[GGA-PBEsol] B27 TiSi, (010)-oriented surface, film thickness 5.4 Å: electronic density of states near the Fermi level (within about 0.2 eV) = 0.622 states/eV per atom
[r²SCAN] zinc-blende AlAs (space group F-43m), (110) surface, 12.2 Å film (remark: doubtful: it includes the strain energy of another functional's geometry): specific surface energy = 0.9 J/m²
[PBE+D3(BJ)] In3Te4 (space group R-3m), neutral Te vacancy (6-fold site), 28-atom cell, Te-rich: ΔE_f = 1.7 eV
[r2SCAN+SOC] MoTaCN (space group No. 156) (remark: doubtful: it includes the strain energy of another functional's geometry): E_f = -0.5 eV atom⁻¹